| formula | system | theory | remark | core-level C 1s binding energy (from the vacuum level of the adsorbate-free surface, calibrated to one measured line) [eV] |
|---|---|---|---|---|
| amorphous SiO2 with 4.1 OH per nm² | C atom (in C2H6Si; bonded to 3 H and Si; one of 2 alike) of the adsorbed product of the step O-H* + O-SiMe2(NMe2)* → (O)2SiMe2* + HNMe2 (earlier: SiMe2(NMe2)2 binds at O-H and loses NMe2 as HNMe2), coverage 0.69 per nm² | PBEsol ΔSCF on r2SCAN+rVV10 geometries | its lab check passed, but had no case like this; one small patch, and a learned potential made the glass; the surface is metastable, as it has a lower form; the product may have lower forms | 290.12 |